When the (013) surface of TiCuGe (Pnma) is calculated with r2SCAN meta-GGA, the E_surf is 1.7 J m⁻². We ran r2SCAN+rVV10 on CuPt₂Se₄ (Fd3̄m) and found that its density is 9.01 g/cm^3, its energy relative to the most stable decomposition products is 45 meV/atom, its cohesive energy E_c is 4.22 eV/atom and its density of states at the Fermi level is 0.56 per eV per atom. When BaW₂O₆ (C2/m) is calculated with r2SCAN+U, the mean atomic volume is 16 Å³/atom. We ran HSE06 hybrid DFT on GaAl3Sb4 (P-43m) and found that its calculated smallest valence-to-conduction band separation at the same k-point is 1.34 eV. When LiZr36 (P-6m2) (no spin) is calculated with r2SCAN meta-GGA, the mean atomic volume is 23 Å³/atom. When ordered In₁.₅Al₀.₅O₃ (R3̄) is calculated with r2SCAN+rVV10, the bulk modulus B_0 is 186 GPa. When BiMgO3 (R3) is calculated with HSE06 hybrid DFT, the n-type Fermi surface complexity factor N_v*K* from HSE06 is 1, the HSE06 conduction-band effective mass in the light-mass direction is 0.81 mₑ, the m_e* (HSE06, heaviest direction) is 1.30 mₑ, the smallest HSE06 direct gap between the first and second conduction bands near the band edge is 2.21 eV, the assured electron complexity factor (HSE06) is 1 and the assured conduction-band density of states effective mass at the HSE06 level is 1.08 mₑ. When Hf₃MoC₄ (R3̄m) is calculated with r2SCAN meta-GGA, the formation energy from the elements is -0.8 eV/atom.